Computed values

- GdBrCl (space group P63mc, No. 186): r2SCAN+rVV10 mass density 5.41 g/cm³, energy relative to competing phases 4 meV atom⁻¹, cohesive energy 4.56 eV atom⁻¹
- YCu4Al (space group Cmmm, No. 65): r2SCAN meta-GGA mean atomic volume 15.1 Å³ per atom
- Lu2MgSe4 (space group R-3m, No. 166): r2SCAN meta-GGA mean atomic volume 25.7 Å³ per atom
- marcasite ruthenium diphosphide: r2SCAN meta-GGA shear modulus μ 153 GPa, E 365 GPa
- PbSb2O6 (space group P-31m): HSE06 hybrid DFT calculated lowest direct bandgap 3.71 eV
- Na2SnS3 (space group C2/m): r2SCAN meta-GGA hydrogenic donor ionization energy ED 30.10 meV, orbit radius of a donor electron in the hydrogenic model 19.1 Å, effective static dielectric constant seen by a point charge 12.5
- Ti2CBi2 (space group R-3m): DFT-LDA magnetic moment per atom 0.00 μB/atom
- CoB3S3 (space group Cmc21): DFT (PBEsol) mean atomic volume 10.9 Å³ per atom
- CaTaN2 (space group R-3m, No. 166): DFT (PBE) magnetic moment per atom 0.00 μB/atom
- ScTaN2 (10-11) (space group P63/mmc, No. 194): DFT (PBE) surface formation energy 2.49 J m⁻²
- NbO2Br (niobium dioxide bromide) (space group P21/m, No. 11): HSE06 hybrid DFT calculated energy band gap 2.71 eV
- HfO2: polar orthorhombic HfO2 with 3 O removed, in charge state +2, structure 25e48f: r2SCAN meta-GGA energy relative to the initial configuration -0.52 eV
- MgPtGe (space group Pnma, No. 62): r2SCAN meta-GGA formation enthalpy -0.64 eV atom⁻¹
- Ag2BiTaO6 (space group R-3, No. 148): r2SCAN+rVV10 mass density 9.27 g/cm³, cohesive energy 4.89 eV atom⁻¹
- CsRh2Se2 (103) (space group I4/mmm, No. 139): DFT (PBE) surface formation energy 0.19 J m⁻²
- Tl knocked out of GaAs at +2.5% strain: VASP (LDA) threshold electron energy Eth for atomic displacement 606 keV, Frenkel-pair formation energy EFP 4.88 eV, activation energy Ea for return to the lattice site 0.127 eV, relaxation volume of the pair 1.11 Å3
- gamma-copper(I) bromide (space group F-43m, No. 216): r2SCAN meta-GGA mass density 5.27 g/cm³, energy relative to competing phases 48 meV atom⁻¹, cohesive energy 2.94 eV atom⁻¹; vs experiment: density 5.05 g/cm³, cohesive energy 133 kcal/mol (four-coordinate structure)
- Cu2O, doped with 10^17 cm⁻³ Li, grown at 630 °C with anion share 0: VASP (PBEsol with hybrid band edges) log10 of the compensating charge concentration in cm⁻³ 17.49, supersaturation expressed as a chemical potential difference -0.680 eV
- 2.5% compressively strained H/Ge1Si1/H film with an electron sheet density of 2.2 × 10¹³ cm⁻²: VASP (PBE, rigid bands) Stark-induced change in the band gap 62 meV, VG 3.07 V, capacitance equivalent thickness 1.63 nm
- DyPdSi (space group Pnma, No. 62): r2SCAN meta-GGA (remark: 4f moments left out) magnetic moment per atom 0.00 μB/atom
- Si: silicon with 1 Na added and 3 Si removed, in charge state −1, structure b5a6af: our DFT code (PBEsol) energy relative to the initial configuration -2.34 eV
- SrCu3Zn2 (space group P6/mmm, No. 191): r2SCAN meta-GGA mass density 6.81 g/cm³, energy relative to competing phases 16 meV atom⁻¹, cohesive energy 2.88 eV atom⁻¹, density of states at the Fermi level 0.34 per eV per atom
- Cu2SiTe3 (space group Cc): r2SCAN meta-GGA magnetic moment per atom 0.00 μB/atom
- +0.52%-strained InP with Zn doping of 1.2×10¹⁵ cm⁻³: effective-mass theory with HSE06 parameters and dopant level binding energy 36.8 meV, rms radial extent 2.73 nm